| formula | space group | case | method | remark | heat of solution at saturation [eV] | change of volume [Å³ per solute atom] |
|---|---|---|---|---|---|---|
| Sc<sub>3</sub>Mg<sub>2</sub>In | P-3m1 | dilute-limit Si incorporation | DFT (r2SCAN) | it replaces Mg | 0.74 | -13.7 |